Calculated properties

ScAl7N8 [Cm], +1.5% shear strain between [100] and [001] | DFT (PBEsol) (remark: doubtful) | reciprocal of the direction-averaged inverse hole effective mass 0.785 m0
ordered Mg<sub>0.625</sub>Zn<sub>0.375</sub>O [R3m, rhombohedral], +0.5% (0001) biaxial strain | SevenNet-0 (machine-learned potential) | average volume per atom 10.0 Å^3/atom
Li<sub>7</sub>Mg [P-6m2, hexagonal], +1.6% (0001) biaxial strain | DFT (r2SCAN) | density of states within about 0.2 eV of the Fermi energy 0.462 states/eV per atom
In2Ga2SiO8 [C2/m] | DFT (PBE) | lattice parameter a 13.15 Å | lattice constant b 3.128 Å | c lattice constant 9.781 Å | mass density 5.373 g/cm³ | avg. NN distance r<sub>NN</sub> 1.868 Å | conventional unit-cell parameter β 126.2 degrees
ordered KCd<sub>0.5</sub>Zn<sub>0.5</sub>As [P-6m2, hexagonal] | PET-MAD-S 1.6 (machine-learned potential) (remark: doubtful: the cell is unstable against strain in DFT) | G<sub>Hill</sub> 22.23 GPa | E<sub>VRH</sub> 54.71 GPa | elastic stiffness constant C<sub>11</sub> 95.73 GPa | elastic stiffness constant C<sub>12</sub> 33.00 GPa | elastic stiffness constant C<sub>13</sub> 12.23 GPa | elastic stiffness constant C<sub>33</sub> 37.76 GPa
ordered Ga<sub>0.75</sub>Al<sub>0.25</sub>P<sub>0.25</sub>Sb<sub>0.75</sub> [Cm, monoclinic] | PET-MAD-S 1.6 (machine-learned potential) | lowest ω<sub>opt</sub>(Γ) (< 0 if imaginary) 50.25 cm⁻¹
Ge5S2Se3 [C2/m] | hybrid DFT (HSE06) | theoretical direct gap E<sub>g</sub>,dir 0.163 eV
TaWN<sub>2</sub> [P-6m2, hexagonal] | DFT (PBEsol) | average volume per atom 10.4 Å^3/atom
Hf<sub>4</sub>Zr<sub>2</sub>NbN<sub>7</sub> [C2/m, monoclinic], +3% [001] uniaxial strain | MACE-MPA-0 (machine-learned potential) | elastic strain energy 8.651 meV/atom | longitudinal stress in uniaxial tension (+) or compression (−) 7.685 GPa
chromium nitride (CrN) [I4/mmm, tetragonal], +1% (001) biaxial strain | DFT-LDA | magnetic moment per atom 0.00 Bohr magnetons per atom
VWC [Pmn2<sub>1</sub>, orthorhombic] | RPBE | density of states within about 0.2 eV of the Fermi energy 0.538 states/eV per atom
ordered SnGe<sub>2</sub>Ta<sub>0.5</sub>Nb<sub>1.5</sub>Sb [I4mm, tetragonal] | WC | enthalpy of formation -0.28 eV/atom
Pd<sub>2</sub>Ge [P6<sub>3</sub>/mmc, hexagonal], under 3 GPa pressure | revPBE | average volume per atom 15.4 Å^3/atom
Mn<sub>6</sub>RuPtN<sub>2</sub> [P4/mmm, tetragonal], -0.75% (001) biaxial strain | DFT (PBE) (remark: doubtful) | density of states within about 0.2 eV of the Fermi energy 0.764 states/eV per atom | spin polarisation of the electronic states near the Fermi level 29.94 % | largest on-site spin moment 3.121 μB
In2GaAlO6 [P-6m2] | SevenNet-l3i5+D3(BJ) (machine-learned potential) | elastic stiffness constant C<sub>44</sub> 97.76 GPa | Poisson's ratio (Voigt–Reuss–Hill average) 0.310 | v<sub>L</sub> (polycrystal) 6.763 km/s | S-wave velocity of the polycrystalline material 3.551 km/s | Debye temperature (elastic) 525.0 K
Ca<sub>2</sub>H<sub>2</sub>ClBr [P4mm, tetragonal] | PBE+D3(BJ) (remark: without LO-TO splitting) | highest optical phonon frequency at Γ 1030 cm⁻¹